DFT results

formula, space group, method, remark, magnetization M [μB per atom]
Tl₂Ba₅Fe₅(SO₄)₁₂, "P-1, triclinic", r2SCAN+U, the magnetic order is undecided, 0.06
ZnInBr₃, "Pnma, orthorhombic", r2SCAN+rVV10, -, 0.00
NH4Mg3AlSi3O10(OH)2, P21, r²SCAN, -, 0.00
Mo3NiPt2, Cmmm, r²SCAN, -, 0.09